Crystal; Symmetry; Case; Theory; Remark; Total mass-weighted distortion ΔQ (-1/-2) [amu^½ Å]; Largest atomic displacement between the -1 and -2 charge states [Å]
3C-CSi; F4̄3m, cubic; Ag at the Si position, net magnetization 2 μB (q = -1), 1 μB (q = -2); HISS; the spin is unsure; 0.77; 0.04